Calculated properties

Formula	Space group	Method	Remark	Magnetic moment [μB per atom]	expt.
barium hexaferrite	P6<sub>3</sub>/mmc	revPBE+D3	D3 may have made this false	0.62	saturation moment per atom = 0.625 μB (M-type hexaferrite, magnetoplumbite)
MnNi	P4/mmm	RPBE	in its own antiferromagnetic order	0.00	-
Mn3Ta2O8	I41/a	RPBE	in its own antiferromagnetic order	0.00	-
CeNiC2	Amm2	vdW-DF-cx	-	0.00	-
NiTa2O6	P42/mnm	RPBE	in its own antiferromagnetic order	0.00	-
LaFe4Sb12	Im-3	BEEF-vdW	-	0.06	-
LaNiO2	P4/mmm	r2SCAN+rVV10	in its own antiferromagnetic order	0.00	-
cubic uranium nitride	-	RPBE	-	0.70	-
hexagonal Mn<sub>5</sub>Si<sub>3</sub>	-	LDA	-	0.00	-
spinel iron orthogermanate	-	LDA	in its own antiferromagnetic order	0.00	-
NaCeP<sub>2</sub>Se<sub>6</sub>	P2<sub>1</sub>/c	r2SCAN+rVV10	-	0.10	-
rhombohedral titanium trifluoride	-	r2SCAN+U	-	0.25	-